DFT results

Within HSE06-D3(BJ)//r2SCAN+rVV10, the reaction O-H* + RuCpEt(CO)2 → O-RuEt(CO)2* + CpH (RuCpEt(CO)2 = dicarbonyl(cyclopentadienyl)(ethyl)ruthenium) on amorphous SiO2 surface bearing 4.1 OH groups per nm² (slab cell with a surface area of 1.45 nm²) (remark: not checked against measurements; one patch of a glass that a learned potential made; the reference surface relaxed to a lower form; the slab has a lower form) is found to have a reaction energy (from the separated reactants to the adsorbed products) of 0.26 eV, a reaction energy (from the separated reactants to the separated products) of 1.00 eV, a reaction energy (from the separated reactants to the separated products, with the surface annealed) of 0.79 eV and a desorption energy of the gaseous product of 0.74 eV.

Within hybrid DFT (HSE06), a C vacancy near the interface of SiO2 on 4H-SiC(11-20) (0.8 Å into the 4H-SiC from interface 2, at a site bonded to 1 O + 3 Si) (remark: one site in one model; a charge may be bound only by the small cell; this method missed its lab check) is found to have an isotropic Si-29 hyperfine coupling of the atom with the most spin (charge state -3) of -123.1 MHz.

electron-impact ion-pair formation from gas-phase PH2Br giving PH2⁺ and Br⁻ was studied in B2GP-PLYP-D3(BJ)//ωB97X-D3(BJ) (remark: not checked against measurements), where its thermochemical threshold energy at 0 K equals 9.20 eV.

Within rev-vdW-DF2//r2SCAN+rVV10, the removal of one surface atom as Cu(g) on initially bare Cu(111), after adsorbing 1.5 F per nm² (0.66 nm² cell) (remark: not checked against measurements; an upper bound) is found to have a removal energy (at the easiest site found, with any ligands taken from the surface) of 4.13 eV.